Calculated properties

According to transition-state theory on rev-vdW-DF2//r²SCAN+rVV10, the reaction Ru(tmm)(CO)3 → Ru(tmm)(CO)2* + CO* (Ru(tmm)(CO)3 = tricarbonyl(trimethylenemethane)ruthenium) at a full inhibitor layer of butylphosphonic acid (bound by BuPO3H2 → PC4H10O3* + ½ H2; 5.4 per nm²) on bare W(110) (1.48 nm² cell, gas at 10 Pa) (remark: not checked against measurements; from a constrained structure, not a true saddle; the inhibitors move aside, over an unknown barrier; with estimated vibrations) has a log10 of the first-order rate constant for reaction of the adsorbed species, in s⁻¹, at 250 °C of -71.0.
At the transition-state theory on ωB97M-V//r²SCAN+rVV10 level, the reaction O-[C3H9Si]* + Hf(MeCp)2Me(OMe) → O-Hf(MeCp)2(OMe)* + [C3H9Si]Me (Hf(MeCp)2Me(OMe) = methoxo(methyl)bis(methylcyclopentadienyl)hafnium) at a full inhibitor layer of (dimethylamino)trimethylsilane (bound by SiMe3(NMe2) + H* → SiC3H9* + C2H7N; 2.8 per nm²) on OH-terminated amorphous SiO2 (4.1 OH nm⁻²) (at a gas pressure of 10 Pa, in a 1.45 nm² simulation cell) (remark: not checked against measurements; from a constrained structure, not a true saddle; one patch of a glass that a learned potential made; the slab has a lower form; with estimated vibrations) shows a log10 of the first-order rate constant for reaction of the adsorbed species, in s⁻¹, at 250 °C of -23.5.
According to transition-state theory on rev-vdW-DF2//r²SCAN+rVV10, the reaction Ru(EtCp)(dmpd) → Ru(EtCp)* + dmpd* (Ru(EtCp)(dmpd) = (2,4-dimethylpentadienyl)(ethylcyclopentadienyl)ruthenium) at a full inhibitor layer of acetylacetone (enol) (bound by Hacac → C5H7O2* + ½ H2; 3.4 per nm²) on clean TiN(100) surface (at a gas pressure of 10 Pa, in a 1.78 nm² simulation cell) (remark: not checked against measurements; a surface atom is drawn up, over an unknown barrier; from a constrained structure, not a true saddle; its electronic state is in doubt; with estimated vibrations) has a log10 of the first-order rate constant for reaction of the adsorbed species, in s⁻¹, at 250 °C of -55.5.
At the transition-state theory on ωB97M-V//r²SCAN+rVV10 level, the reaction [C2H5S]* + HfCl4 → Cl* + [C2H5S]HfCl3 at a full inhibitor layer of ethanethiol (bound by EtSH + OH* → C2H5S* + H2O; 3.3 per nm²) on amorphous HfO2 with 6.7 OH per nm² (1.19 nm² cell, gas at 10 Pa) (remark: not checked against measurements; from a constrained structure, not a true saddle; one patch of a glass that a learned potential made; the constraint may raise the top; the products lie above the transition state; with estimated vibrations) shows a log10 of the first-order rate constant for reaction of the adsorbed species, in s⁻¹, at 250 °C of 3.6.
At the transition-state theory on optB88-vdW//r²SCAN+rVV10 level, the reaction toluidine → C7H8N* + H* (by N-H scission; toluidine = p-toluidine) on bare copper(111) (at a gas pressure of 10 Pa, in a 0.88 nm² simulation cell) (remark: r2SCAN+rVV10 missed its lab check on sticking probabilities) shows a log10 of the first-order rate constant for reaction of the adsorbed species, in s⁻¹, at 250 °C of -1.0.
According to transition-state theory on HSE06-D3(BJ)//r²SCAN+rVV10, the reaction O-H* + Hf(NMe2)4 → O-Hf(NMe2)3* + HNMe2 (Hf(NMe2)4 = tetrakis(dimethylamido)hafnium) at a full inhibitor layer of butanethiol (bound by BuSH + OH* → C4H9S* + H2O; 2.7 per nm²) on OH-terminated amorphous TiO2 (4.1 OH nm⁻²) (at a gas pressure of 10 Pa, in a 1.46 nm² simulation cell) (remark: not checked against measurements; a lower path may exist; a surface atom is drawn up, over an unknown barrier; from a constrained structure, not a true saddle; one patch of a glass that a learned potential made; the top may be a constrained point on the way into the layer; with estimated vibrations) has a log10 of the first-order rate constant for reaction of the adsorbed species, in s⁻¹, at 250 °C of -0.1.
According to transition-state theory on optB88-vdW//r²SCAN+rVV10, the reaction Hf(NMe2)4 → C8H23HfN4* + H* (by C-H scission; Hf(NMe2)4 = tetrakis(dimethylamido)hafnium) at a full inhibitor layer of aniline (bound by aniline → C6H6N* + ½ H2; 2.0 per nm²), less one molecule per cell, on bare cobalt(0001) (at a gas pressure of 10 Pa, in a 1.47 nm² simulation cell) (remark: not checked against measurements; with estimated vibrations) has a log10 of the first-order rate constant for reaction of the adsorbed species, in s⁻¹, at 250 °C of 3.6.
According to transition-state theory on optB88-vdW//r²SCAN+rVV10, the reaction HfCp(NMe2)3 → Hf(C5H5)(NMe2)2* + NMe2* (HfCp(NMe2)3 = (cyclopentadienyl)tris(dimethylamido)hafnium) at a full inhibitor layer of hexanethiol (bound by HexSH → C6H13S* + ½ H2; 5.7 per nm²) on bare Ru(0001) (1.57 nm² cell, gas at 10 Pa) (remark: not checked against measurements; a structure isn't fully relaxed; a surface atom is drawn up, over an unknown barrier; from a constrained structure, not a true saddle; the inhibitors move aside, over an unknown barrier; with estimated vibrations) has a log10 of the first-order rate constant for reaction of the adsorbed species, in s⁻¹, at 250 °C of -56.1.
According to transition-state theory on ωB97M-V//r²SCAN+rVV10, the reaction BuSH → SBu* + H* (by S-H scission; BuSH = butanethiol) on OH-terminated amorphous InGaZnO4 (6.9 OH nm⁻²) (at a gas pressure of 10 Pa, in a 1.16 nm² simulation cell) (remark: r2SCAN+rVV10 missed its lab check on sticking probabilities; a lower path may exist; one patch of a glass that a learned potential made; the slab has a lower form; with estimated vibrations) has a log10 of the first-order rate constant for reaction of the adsorbed species, in s⁻¹, at 250 °C of 7.3.
According to transition-state theory on rev-vdW-DF2//r²SCAN+rVV10, the reaction Ru(tmm)(CO)3 → Ru(tmm)(CO)2* + CO (Ru(tmm)(CO)3 = tricarbonyl(trimethylenemethane)ruthenium) at a full inhibitor layer of methanesulfonic acid (bound by MeSO3H + NH2* → CH3SO3* + NH3; 3.4 per nm²) on a-Si3N4 with 4.3 NH2/nm² and 4.3 NH/nm² (at a gas pressure of 10 Pa, in a 1.16 nm² simulation cell) (remark: not checked against measurements; from a constrained structure, not a true saddle; its edge-sharing tetrahedra may be unusually reactive; one patch of a glass that a learned potential made; the slab has a lower form; with estimated vibrations) has a log10 of the first-order rate constant for reaction of the adsorbed species, in s⁻¹, at 250 °C of -25.4.
At the transition-state theory on HSE06-D3(BJ)//r²SCAN+rVV10 level, the reaction O-[C3H9Si]* + Hf(NMe2)4 → O-Hf(NMe2)3* + [C3H9Si]NMe2 (Hf(NMe2)4 = tetrakis(dimethylamido)hafnium) at a full inhibitor layer of (dimethylamino)trimethylsilane (bound by SiMe3(NMe2) + H* → SiC3H9* + C2H7N; 2.7 per nm²), less one molecule per cell, on amorphous MoO3 with 4.1 OH/nm² (model of the native oxide on Mo) (at a gas pressure of 10 Pa, in a 1.46 nm² simulation cell) (remark: not checked against measurements; from a constrained structure, not a true saddle; its electronic state is in doubt; may be too low, as electrons probably enter the slab's coarsely sampled conduction band; one patch of a glass that a learned potential made; with estimated vibrations) shows a log10 of the first-order rate constant for reaction of the adsorbed species, in s⁻¹, at 250 °C of -15.6.
According to transition-state theory on optB88-vdW//r²SCAN+rVV10, the reaction Si-H* + Ru(tmm)(CO)3 → Si-Ru(CO)3(tmm·H)* (Ru(tmm)(CO)3 = tricarbonyl(trimethylenemethane)ruthenium) on dimerized (100) face of Si0.5Ge0.5 (2×1 reconstruction, every dimer atom singly H-terminated) (at a gas pressure of 10 Pa, in a 1.22 nm² simulation cell) (remark: r2SCAN+rVV10 missed its lab check on sticking probabilities; from a constrained structure, not a true saddle; one random arrangement of the alloy; with estimated vibrations) has a log10 of the first-order rate constant for reaction of the adsorbed species, in s⁻¹, at 250 °C of -4.7.
According to transition-state theory on optB88-vdW//r²SCAN+rVV10, the reaction [C6H5N]H* + Ru(EtCp)2 → [C6H5N]Ru(EtCp)* + EtCpH (Ru(EtCp)2 = bis(ethylcyclopentadienyl)ruthenium) at a full inhibitor layer of aniline (bound by aniline + OH* → C6H6N* + H2O; 3.9 per nm²), less one molecule per cell, on OH-terminated amorphous Ta2O5 (4.7 OH nm⁻²) (at a gas pressure of 10 Pa, in a 1.27 nm² simulation cell) (remark: not checked against measurements; crowded by its periodic images; one patch of a glass that a learned potential made; the slab has a lower form; with estimated vibrations) has a log10 of the first-order rate constant for reaction of the adsorbed species, in s⁻¹, at 250 °C of -12.7.
At the transition-state theory on optB88-vdW//r²SCAN+rVV10 level, the reaction Mo(CO)6 → Mo(CO)5* + CO* at a full inhibitor layer of butylphosphonic acid (bound by BuPO3H2 → PC4H10O3* + ½ H2; 5.9 per nm²), less one molecule per cell, on bare molybdenum(110) (at a gas pressure of 10 Pa, in a 1.54 nm² simulation cell) (remark: not checked against measurements; from a constrained structure, not a true saddle; the reference layer relaxed to a lower form; with estimated vibrations) shows a log10 of the first-order rate constant for reaction of the adsorbed species, in s⁻¹, at 250 °C of -60.1.
At the transition-state theory on optB88-vdW//r²SCAN+rVV10 level, the reaction O-[C3H9Si]* + HfCl4 → O-HfCl3* + [C3H9Si]Cl at a full inhibitor layer of (dimethylamino)trimethylsilane (bound by SiMe3(NMe2) + H* → SiC3H9* + C2H7N; 2.7 per nm²) on amorphous WO3 with 4.1 OH per nm² (a model of tungsten's native oxide) (1.46 nm² cell, gas at 10 Pa) (remark: not checked against measurements; from a constrained structure, not a true saddle; one patch of a glass that a learned potential made; with estimated vibrations) shows a log10 of the first-order rate constant for reaction of the adsorbed species, in s⁻¹, at 250 °C of -8.5.
According to transition-state theory on optB88-vdW//r²SCAN+rVV10, the reaction O-H* + MoCl5 → O-MoCl4* + HCl at a full inhibitor layer of methanesulfonic acid (bound by MeSO3H + OH* → CH3SO3* + H2O; 3.6 per nm²) on OH-terminated amorphous Al2O3 (7.2 OH nm⁻²) (at a gas pressure of 10 Pa, in a 1.11 nm² simulation cell) (remark: not checked against measurements; a surface atom is drawn up, over an unknown barrier; an unconfirmed saddle; one patch of a glass that a learned potential made; other bonds change too; the slab has a lower form; with estimated vibrations) has a log10 of the first-order rate constant for reaction of the adsorbed species, in s⁻¹, at 400 °C of -0.2.
At the transition-state theory on HSE06-D3(BJ)//r²SCAN+rVV10 level, the reaction Mo(NMe2)4 → Mo(NMe2)3* + NMe2* (with further changes of bonds; Mo(NMe2)4 = tetrakis(dimethylamido)molybdenum) on native copper oxide modeled as Cu2O(100) with 5.6 bridging OH nm⁻² (at a gas pressure of 10 Pa, in a 1.43 nm² simulation cell) (remark: r2SCAN+rVV10 missed its lab check on sticking probabilities; a lower path may exist; its electronic state is in doubt; with estimated vibrations) shows a log10 of the first-order rate constant for reaction of the adsorbed species, in s⁻¹, at 250 °C of 2.4.
According to transition-state theory on HSE06-D3(BJ)//r²SCAN+rVV10, the reaction [C5H13O2Si]* + Ru(EtCp)2 → EtCp* + [C5H13O2Si]Ru(EtCp)* (Ru(EtCp)2 = bis(ethylcyclopentadienyl)ruthenium) at a full inhibitor layer of trimethoxy(propyl)silane (bound by Si(nPr)(OMe)3 + H* → SiC5H13O2* + CH4O; 2.3 per nm²) on hydroxylated m-ZrO2(-111) with 4.5 bridging OH/nm² (at a gas pressure of 10 Pa, in a 1.33 nm² simulation cell) (remark: not checked against measurements; from a constrained structure, not a true saddle; its electronic state is in doubt; with estimated vibrations) has a log10 of the first-order rate constant for reaction of the adsorbed species, in s⁻¹, at 250 °C of -40.3.